compound  space group  case  method  remark  result
Mg3Cu8In  No. 156  -  HSE06  -  density of electronic states g(E) within roughly 0.4 eV on either side of the Fermi level 0.271 states/eV per atom
ScPdP (10-10) surface  No. 189  film 5.7 angstroms in thickness  HSE06  -  calculated energy gap 0.00 eV
TiHf2TaSe8  No. 10  -  rVV10  -  density of electronic states g(E) within roughly 0.4 eV on either side of the Fermi level 0.390 states/eV per atom
LuLaO2  No. 166  neutral oxygen vacancy defect, 28-site supercell, all Δμ = 0 relative to the elemental phases  r²SCAN  -  defect formation energy 6.70 eV
In6NAs5  No. 156  neutral indium-on-arsenic antisite defect (site 5 of 5), cell size N_atoms = 36  HSE06  -  calculated electronic gap between occupied and empty levels 0.000 eV
Sr5Ge2Si  No. 140  neutral germanium vacancy defect, 32-site supercell, all Δμ = 0 relative to the elemental phases  r²SCAN  -  defect formation energy 2.04 eV
Ge6SiC  No. 1  neutral germanium vacancy defect (site 6 of 6), cell size N_atoms = 32  PBEsol  -  density of electronic states g(E) within roughly 0.4 eV on either side of the Fermi level 0.239 states/eV per atom
Ca2PbBr6  -  neutral Ca vacancy in a sheet, 27-atom cell  r²SCAN  -  E_vac − E_CBM 6.80 eV
SnSi5  No. 156  substitutional aluminum on the silicon site (site 1 of 10), sublattice concentration 1/30  r²SCAN  -  density of electronic states g(E) within roughly 0.4 eV on either side of the Fermi level 0.077 states/eV per atom
Mg3RhPt2  P-3m1  neutral Pt-on-Mg antisite (next to 7 Pt and 1 Rh), 48-atom cell, from the pure elements  HSE06  doubtful: it includes the strain energy of another functional's geometry  defect formation energy 1.96 eV
Sr2TaO4  No. 139  -  LDA (VWN)  -  calculated energy gap 0.00 eV
Ba2MgP2  No. 36  neutral phosphorus vacancy defect (8-fold site), cell size N_atoms = 30  r2SCAN+D3(BJ)-ATM  doubtful: the moment doesn't fit the electron count, so bands are partly filled on this k-mesh  net spin magnetic moment per cell 0.833 Bohr magnetons; maximum spin magnetic moment on a single atom 0.078 Bohr magnetons
ordered In0.25Ga0.75P0.5As0.5  No. 25  neutral phosphorus vacancy defect (next to 2 Ga and 2 In), 32-site supercell, all Δμ = 0 relative to the elemental phases  PBEsol  -  defect formation energy 2.66 eV
cubic Laves phase YbCo2  -  neutral ytterbium vacancy defect, 24-site supercell, μ_Co at the Co-rich limit  r²SCAN  doubtful: it includes the strain energy of another functional's geometry  defect formation energy 1.75 eV
La3MnGaS7  No. 173  -  LDA  not the ground state  net spin moment 0.42 Bohr magnetons per atom
ScInGaN3  No. 12  neutral hydrogen at an interstitial site, cell size N_atoms = 24  LDA  -  calculated maximum gap around the Fermi energy 1.581 eV; calculated electronic gap between occupied and empty levels 0.000 eV